Simulation summary

Hg2ZnSeTe2 [Imm2], at 6 GPa by HSE -> calculated band gap 0.65 eV
triclinic As4Cs3H4Rb [P1, no. 1], at 3 GPa by GGA-PBEsol -> calculated band gap 0.19 eV
cubic K2O6RuSc [Fm-3m, no. 225] by PBEsol+DMFT -> calculated band gap 0.00 eV
rhombohedral Cl6CsNa2Y [R3, no. 146] by GGA-PBEsol -> volume 29.1 Å³ per atom
Mo2GaC MAX phase [P63/mmc], +1% biaxial strain in the (0001) plane by HSE -> volume 13.2 Å³ per atom
monoclinic AgAsCl6K [C2, no. 5] by HSE -> volume 30.6 Å³ per atom
cubic Al2RhRu [Fm-3m, no. 225], on the lattice of RuNiAl2 by r²SCAN -> resistivity at 300 K 2.3 μΩ cm
tetragonal Ca2La4NOPb2 [I4/mmm, no. 139] by PET-OMat-S (machine-learned potential) -> lowest optical phonon at the zone centre (negative if imaginary) 48.67 cm⁻¹
rhombohedral C2GeSi11 [R3m, no. 160], -0.8% uniaxial strain along [0001] by r²SCAN -> lattice constant a 3.658 Å, lattice constant c 62.93 Å, density 2.770 g/cm³, mean distance to the nearest neighbour 2.164 Å, shortest distance from Ge to its first shell of neighbours 2.298 Å, longest distance from Ge to its first shell of neighbours 2.360 Å
SrCaI4 [P2/m], +1% biaxial strain in the (100) plane by rVV10 -> lowest optical phonon at the zone centre (negative if imaginary) 36.79 cm⁻¹
orthorhombic Al3AsGaP2Sb [Amm2, no. 38] by GFN1-xTB (tight binding) -> bulk modulus 69 GPa
Pb6SSeTe4 [P3m1] by vdW-DF-cx (remark: doubtful: it includes the strain energy of another functional's geometry) -> formation energy -0.43 eV per atom
rhombohedral Pb2SeSn2Te3 [R3m, no. 160] by rev-vdW-DF2 -> formation energy -0.44 eV per atom
β-silicon nitride [P63/m, no. 176], +3.38% shear strain between [0001] and [1-100] by r²SCAN -> mean distance to the nearest neighbour 1.731 Å, shortest distance from N to its first shell of neighbours 1.730 Å, longest distance from N to its first shell of neighbours 1.740 Å
trigonal Al2AsGaN2 [P3m1, no. 156] by HSE (remark: without LO-TO splitting) -> highest zone-center phonon frequency 666 cm⁻¹
half-Heusler CoMnTe by r²SCAN -> volume 16.6 Å³ per atom
tetragonal GaSi2Y2 [P4/mbm, no. 127] by r²SCAN+SOC (remark: doubtful: the k-mesh, or the interpolation on it, may be too coarse) -> density of states within about 0.2 eV of the Fermi level 0.364 states/eV per atom
cubic hafnium trialuminide [Pm-3m, no. 221], at 12 GPa by DFT-LDA (remark: without LO-TO splitting) -> highest zone-center phonon frequency 375 cm⁻¹
rhombohedral RuZr [R-3m, no. 166] by PBEsol+DMFT -> largest lasting moment of a d shell in the paramagnet 0.051 μB, largest instantaneous moment of a d shell 1.470 μB, mass enhancement of the quasiparticles 1.066
hexagonal CCaFO3Rb [P-6m2, no. 187], on the lattice of RbSrCO3F by r²SCAN -> lowest optical phonon at the zone centre (negative if imaginary) -96.15 cm⁻¹, mean electronic relative permittivity 2.294, long-wavelength refractive index (mean over directions) 1.514, birefringence (extraordinary less ordinary index) -0.111
IrCuZnAl [I-4m2] by GGA-PBEsol -> elastic constant C13 174.7 GPa, elastic constant C33 227.0 GPa, elastic constant C44 89.94 GPa, Poisson's ratio (Hill average) 0.347, longitudinal speed of sound in a polycrystal 4.960 km/s, transverse speed of sound in a polycrystal 2.398 km/s
cubic Ag7Ni [Fm-3m, no. 225] by OFR2 -> calculated band gap 0.00 eV
GaBN2 [P-4m2] by HSE -> density 5.404 g/cm³, mean distance to the nearest neighbour 1.702 Å, mean distance from Ga to its 4 nearest neighbours 1.892 Å, mean distance from B to its 4 nearest neighbours 1.639 Å
tetragonal Se8Si2TaY [I-4m2, no. 119] by r²SCAN+D3(BJ) -> lowest optical phonon at the zone centre (negative if imaginary) -51.02 cm⁻¹